Simulation summary

| Crystal | Symmetry | Method | Shear modulus μ [GPa] | Elastic modulus (E) [GPa] | measured |
|---|---|---|---|---|---|
| Fr<sub>2</sub>SbH | Pnma | r²SCAN+rVV10 | 4 | 11 | - |
| Ti<sub>2</sub>O<sub>3</sub> | C2/m | r²SCAN+U | 60 | 162 | Ti2O3 (R-3c): shear modulus = 94.5 GPa |
| Li6Mn2ON2S | Pc | r²SCAN | 36 | 89 | - |
| Mg<sub>2</sub>MnSc<sub>2</sub>V<sub>3</sub>O<sub>19</sub>P<sub>4</sub>HF | P1 | r²SCAN+U | 36 | 93 | - |
| CsCe(BO3)(CO3) | Cc | r²SCAN+rVV10 | 20.9 | 55.1 | - |
| monoclinic SnCu<sub>2</sub>S<sub>3</sub> | - | r²SCAN+rVV10 | 29 | 77 | - |
| SnAuLa | P6<sub>3</sub>mc | r²SCAN | 36 | 93 | - |
| BaFe<sub>2</sub>O<sub>3</sub>(OH)<sub>2</sub>·9H<sub>2</sub>O | P-1 | r²SCAN+U+rVV10 | 11 | 30 | - |
| Ga<sub>2</sub>Se<sub>2</sub>S | Cc | r²SCAN+rVV10 | 25 | 62 | - |
| RuZrO<sub>4</sub> | P2<sub>1</sub>2<sub>1</sub>2 | r²SCAN | 79 | 213 | - |
| Mn<sub>3</sub>N<sub>4</sub> | P-3m1 | r²SCAN+rVV10 | 37 | 97 | - |
| FeO<sub>2</sub>H | Cm | r²SCAN+U+rVV10 | 25 | 69 | - |
| PaFeAcSrO<sub>6</sub> | Pc | r²SCAN+U | 42 | 113 | - |
| CoFe<sub>2</sub> | P-3m1 | r²SCAN | 114 | 287 | - |
| MnFeN2 | I-42d | GGA-PBEsol | 52 | 146 | - |
| Mg3NiO4 | Pm-3m | r²SCAN+U | 129 | 310 | - |
| Ni6ZnSn | P-6m2 | r²SCAN | 75 | 198 | - |
| Ru<sub>3</sub>O<sub>8</sub> | R3 | r²SCAN | 95 | 217 | - |
| BiFr<sub>2</sub>H | I4mm | r²SCAN+rVV10 | 3 | 7 | - |
| HgRb<sub>2</sub>P | R-3m | r²SCAN | 8 | 22 | - |
| Sn<sub>3</sub>Rh<sub>5</sub> | Pbam | r²SCAN | 62 | 168 | - |
| CoMnY<sub>4</sub>Si<sub>4</sub> | P2<sub>1</sub>/m | r²SCAN | 71 | 170 | - |
| Cs<sub>4</sub>CNI<sub>3</sub> | Cm | r²SCAN | 6 | 16 | - |
| IrCrO<sub>6</sub> | R-3 | r²SCAN | 89 | 196 | - |
| ZnCu<sub>2</sub>Si<sub>4</sub>CO<sub>12</sub>F<sub>2</sub> | P-1 | r²SCAN+U+rVV10 | 28.5 | 72.5 | - |
| B<sub>17</sub>C<sub>5</sub> | C2 | r²SCAN | 231 | 531 | - |
| Hg3Cd4Te6I2 | Cm | r²SCAN | 9 | 24 | - |
| Fe<sub>4</sub>ZrSc | F-43m | r²SCAN | 81 | 202 | - |
| LaCu2Si2 | I4/mmm | r²SCAN | 73 | 179 | - |
| GaAsSe | Pnma | r²SCAN | 22 | 52 | - |
| Co2CuAl3 | P4/mmm | r²SCAN | 102 | 253 | - |
| TiGeO<sub>3</sub> | R-3 | r²SCAN+rVV10 | 29 | 73 | - |